Calculated properties

NaCuBrI [P3m1], (11-20) surface, 4.3 Å film by AM05 → γ_surf 0.12 J m⁻²
V3Mo [Cmcm], (010) surface, 8.4 Å thick film by HSE06 (remark: doubtful: it includes the strain energy of another functional's geometry) → γ_surf 2.76 J m⁻²
KLiBr2 [Cmcm], (010) surface, 21.7 Å thick film by PET-MAD-S 1.6 (machine-learned potential) → γ_surf 0.24 J m⁻²
NiCu2Al [I-4m2], (100) surface, 3.6 Å thick film by MS-PBEl (remark: doubtful: it includes the strain energy of another functional's geometry) → γ_surf 1.86 J m⁻²
Ti4NiBi2 [I4/mcm], (101) surface, 10.8 Å film by PET-OMat-S (machine-learned potential) → γ_surf 1.42 J m⁻²
CdO [I4/mcm], (101) surface, 8.0 Å thick film by MACE-MPA-0 (machine-learned potential) → γ_surf 0.56 J m⁻² [observed: CdO (Fm-3m): mean surface energy = 0.5 J/m² (rough surface enthalpy from heat of dissolution of powder, heat of solution calorimetry)]
Ca4PdIn [C2/c], (001) surface, 11.2 Å thick film by r²SCAN+SOC (remark: doubtful: it includes the strain energy of another functional's geometry) → γ_surf 0.68 J m⁻²
TaW3 [Immm], (010) surface, 9.0 Å film by WC (remark: doubtful: it includes the strain energy of another functional's geometry) → γ_surf 3.35 J m⁻²
U2Ni3Al [P63/mmc], (10-10) surface, 4.5 Å thick film by LDA (remark: doubtful: it includes the strain energy of another functional's geometry) → γ_surf 2.30 J m⁻²
Ag2ZnF5 [Cmcm], (001) surface, 15.9 Å thick film by r2SCAN → γ_surf 0.27 J m⁻²
PdAu2 [R-3m], (11-20) surface, 4.3 Å thick film by HSE06 (remark: doubtful: it includes the strain energy of another functional's geometry) → γ_surf 1.24 J m⁻²
BaPdGa [P213], (110) surface, 9.6 Å film by LDA (remark: doubtful: it includes the strain energy of another functional's geometry) → γ_surf 0.87 J m⁻²
Mg3RhCu2In3 [P-62m], (10-10) surface, 6.6 Å film by HSE06 (remark: doubtful: it includes the strain energy of another functional's geometry) → γ_surf 0.86 J m⁻²
Pd7CuAs2 [I4/mmm], (100) surface, 5.9 Å thick film by r2SCAN → γ_surf 1.22 J m⁻²
Zr6GeBi2 [P-62m], (10-10) surface, 13.2 Å thick film by r2SCAN → γ_surf 1.34 J m⁻²
SrCo2Ga5 [Immm], (100) surface, 9.9 Å thick film by HSE12 (remark: doubtful: it includes the strain energy of another functional's geometry) → γ_surf 1.29 J m⁻²